First-principles data

Crystal, Space group, Functional, Result
Pd4Zn2InSn, P4/mmm, r2SCAN, field gradient Vzz (Pd) 0.52 ×10²¹ V/m²; field gradient's asymmetry (Pd) 0.49; quadrupole coupling size (Pd) 8.27 MHz; highest NQR line (Pd) 2.38 MHz; field gradient Vzz (In) -0.50 ×10²¹ V/m²; field gradient's asymmetry (In) 0.00
CaY5As6, C2/m, r2SCAN+rVV10, interband ε2 (3 eV) 6.3; interband ε2 (5 eV) 8.7